Q: What does DFT-HSE06 give for Pb₅S₂SeTe₂ (I4mm) (remark: doubtful: the cells may differ in a second way, such as a distortion that only some of them made, so their differences needn't come from the stated change)?
A: The shortest distance from Pb to its first shell of neighbours is 2.732 Å and the longest distance from Pb to its first shell of neighbours is 3.756 Å.

Q: What does DFT-HSE06 give for Pb₄Sn₃S₆Se (Cm) (uniaxial ε_[010] = +2%, ε⊥ = 0) (remark: doubtful: a control may not isolate what it is meant to, or may not be quite as described)?
A: The shortest distance from Pb to its first shell of neighbours is 2.804 Å and the longest distance from Pb to its first shell of neighbours is 3.214 Å.

Q: What does DFT-r2SCAN give for Pb₃Be₃S₂Se₄ (Cm)?
A: The shortest distance from Pb to its first shell of neighbours is 2.686 Å and the longest distance from Pb to its first shell of neighbours is 3.104 Å.